First-principles data

According to revTPSS, HMnO2 (Cmcm) (remark: doubtful: it includes the strain energy of another functional's geometry) has a heat of formation of -1.3 eV/atom. When HMnO2 (monoclinic, P21/c) is measured, the formation enthalpy is -577 kJ/mol (298 K). At the PET-MAD-S 1.6 (machine-learned potential) level, Hg2SSe (P3m1) (-3.6% biaxial strain in the (0001) plane) shows an atomic volume of 27 Å^3/atom. According to GGA-PBEsol, InGa3Al2Sb6 (Cm) (uniaxial strain ε = -1.6% along [010]) has an atomic volume of 30 Å^3/atom. According to PET-OMat-S+D3(BJ) (machine-learned potential), AlB2P2Sb (P3m1) (at 2.5 GPa) has a minimum optical phonon frequency ω_min at the Γ point (imaginary modes negative) of 90.51 cm-1. At the PET-OMAD-S+D3(BJ) (machine-learned potential) level, InGa3N4 (Cm) shows an atomic volume of 12 Å^3/atom. According to GGA-PBEsol, CaMgCuS3 (P-62c) has a heat of formation of -1.1 eV/atom. At the GGA-PBE level, ScGaAlN3 (Imm2) shows a theoretical band-gap energy of 1.7 eV. At the GGA-PBE level, Y5Fe4Si6 (Immm) shows a largest local magnetic moment (spin contribution) of 1.970 μ_B.